DFT results

Q: What does DFT-LDA give for copper gallium telluride (11-20) (space group P3m1) (4.2 Å film)?
A: The ionisation energy is 5.34 eV.

Task: estimate the HSE06 hybrid DFT result for Cl substituting for Se (next to 6 Sn) in SrSn2Se3 (space group P-3m1) (1 in 12) (remark: doubtful).
Answer: computed maximum bandgap in the neighbourhood of the Fermi energy 0.742 eV